Calculated properties

compound, space group, system, method, result
Ba2GeO2S2, P21/m, -, DFT (PBEsol), calculated min. direct gap 2.684 eV
Pb3SeO6, R-3, same cell size and shape as Ba3SeO6, SCAN+rVV10, electron effective mass m* 0.45 mₑ